{"formula": "rutile TiO2", "case": "(101) film clamped to the lattice of WO2, space group P1, the ideal rutile cell's axes", "xc": "PBEsol on r²SCAN+rVV10 geometries", "remark": "not checked against measurements", "average BEC of Ti along a [e]": 5.06, "average Z*bb(Ti) [e]": 5.39, "mean cc component of the Born effective charge tensor of Ti [e]": 7.36, "average BEC of O along a [e]": -2.53, "average Z*bb(O) [e]": -2.70, "mean cc component of the Born effective charge tensor of O [e]": -3.68}